r²SCAN predicts that monoclinic Sc3ZrSn (P2_1/m) has an electrons per atom (filled shells, Sc 3d) of 1.9, a band centre from the Fermi level (filled shells, Sc 3d) of -1.21 eV, an electrons per atom (filled shells, Zr 4d) of 3.2, a band centre from the Fermi level (filled shells, Zr 4d) of -1.20 eV, an electrons per atom (filled shells, Sn 5s) of 1.4 and a band centre from the Fermi level (filled shells, Sn 5s) of -7.93 eV.
r²SCAN gives rhombohedral ordered Sr0.5Ca0.5Ag2In (R-3m) an electrons per atom (filled shells, Ag 4d) of 9.8, a band centre from the Fermi level (filled shells, Ag 4d) of -5.11 eV, an electrons per atom (filled shells, In 5s) of 1.5, a band centre from the Fermi level (filled shells, In 5s) of -5.72 eV, an electrons per atom (filled shells, In 5p) of 3.0 and a band centre from the Fermi level (filled shells, In 5p) of -2.12 eV.
r²SCAN gives tetragonal Ca2Ni3CuSn4 (P-4m2) an electrons per atom (filled shells, Sn 5p) of 3.3 and a band centre from the Fermi level (filled shells, Sn 5p) of -2.94 eV.
r²SCAN predicts that La2Ir3GaAl4 (P-4m2) has an electrons per atom (filled shells, Ga 4s) of 1.0, a band centre from the Fermi level (filled shells, Ga 4s) of -7.31 eV, an electrons per atom (filled shells, Ga 4p) of 2.4, a band centre from the Fermi level (filled shells, Ga 4p) of -3.46 eV, an electrons per atom (filled shells, Al 3p) of 2.0 and a band centre from the Fermi level (filled shells, Al 3p) of -3.51 eV.
r2SCAN+U predicts that orthorhombic CsCeF4 (Pnma) has an electrons per atom (filled shells, Cs 5p) of 5.9, a band centre from the valence band top (filled shells, Cs 5p) of -8.50 eV, an electrons per atom (filled shells, Ce 5d) of 0.9, a band centre from the valence band top (filled shells, Ce 5d) of -5.90 eV, an electrons per atom (filled shells, Ce 4f) of 1.2 and a band centre from the valence band top (filled shells, Ce 4f) of -0.31 eV.
r²SCAN gives thortveitite-type Cd2As2O7 an electrons per atom (filled shells, O 2p) of 5.1 and a band centre from the valence band top (filled shells, O 2p) of -2.46 eV.
r2SCAN+U gives monoclinic CuAu2F12 (C2/c) an electrons per atom (filled shells, Cu 3d) of 9.0, a band centre from the valence band top (filled shells, Cu 3d) of -3.05 eV, an electrons per atom (filled shells, Au 5d) of 7.9, a band centre from the valence band top (filled shells, Au 5d) of -5.19 eV, an electrons per atom (filled shells, F 2p) of 5.5 and a band centre from the valence band top (filled shells, F 2p) of -2.44 eV.
r²SCAN gives cubic YNi4Al (F-43m) an electrons per atom (filled shells, Y 4d) of 2.6, a band centre from the Fermi level (filled shells, Y 4d) of -3.01 eV, an electrons per atom (filled shells, Ni 3d) of 8.9, a band centre from the Fermi level (filled shells, Ni 3d) of -1.96 eV, an electrons per atom (filled shells, Al 3p) of 2.3 and a band centre from the Fermi level (filled shells, Al 3p) of -3.61 eV.